Simulation summary

[r²SCAN] Pt2CuAl intermetallic [P4/mmm, tetragonal], Ga-on-Cu substitution, 1 of 8 replaced: mean density of states in a window of roughly ±0.4 eV centred on EF = 0.211 states/eV per atom
[r²SCAN] Mn2Al5 [R-3m]: mean density of states in a window of roughly ±0.4 eV centred on EF = 0.375 states/eV per atom
[r2SCAN+rVV10] Y21Se12Cl2 [P1], close pair: mean density of states in a window of roughly ±0.4 eV centred on EF = 0.662 states/eV per atom, pairwise interaction energy ΔE_int (positive = repulsive) = 0.070 eV
[PBEsol] ZrAgZnSn intermetallic [Pmmm, orthorhombic]: mean density of states in a window of roughly ±0.4 eV centred on EF = 0.360 states/eV per atom
[r2SCAN+D3(BJ)-ATM] Ba2Pt4Ga3Sb [C222], Sr substituting for Ba, 1 in 6: mean density of states in a window of roughly ±0.4 eV centred on EF = 0.383 states/eV per atom
[PBEsol] Rh3Zn2Al intermetallic [Cmmm, orthorhombic]: mean density of states in a window of roughly ±0.4 eV centred on EF = 0.433 states/eV per atom
[MS-B86bl] BaMg4In8 intermetallic [C2/m, monoclinic], neutral interstitial H atom, 26-atom supercell: mean density of states in a window of roughly ±0.4 eV centred on EF = 0.378 states/eV per atom
[r2SCAN+rVV10] TiTa3Co7Cu [P3m1], Fe substituting for Co (next to 6 Co), 1 in 21 (remark: doubtful): mean density of states in a window of roughly ±0.4 eV centred on EF = 1.071 states/eV per atom, spin polarisation in the vicinity of the Fermi level = -9.56 %, net spin magnetisation per cell = 31.1 Bohr magnetons, maximum local spin moment = 2.570 Bohr magnetons
[v2-sregTM] Sr2Pd3InGe4 [P-4m2]: mean density of states in a window of roughly ±0.4 eV centred on EF = 0.426 states/eV per atom
[PBEsol] calcium tantalum arsenide (CaTaAs2) [R-3m, rhombohedral]: mean density of states in a window of roughly ±0.4 eV centred on EF = 0.438 states/eV per atom
[PBEsol] palladium tin germanide (Pd7SnGe2) [Fmmm, orthorhombic], Pt-on-Pd substitution (11-fold site), 1 of 21 replaced: mean density of states in a window of roughly ±0.4 eV centred on EF = 0.325 states/eV per atom
[HSE06] Sr2MnO3F [P4/nmm, tetragonal], K-on-Sr substitution (next to 5 F and 4 O), x_K = 25% (remark: not the ground state): mean density of states in a window of roughly ±0.4 eV centred on EF = 0.047 states/eV per atom, spin polarisation in the vicinity of the Fermi level = 100 %, net spin magnetisation per cell = 7 Bohr magnetons, maximum local spin moment = 3.190 Bohr magnetons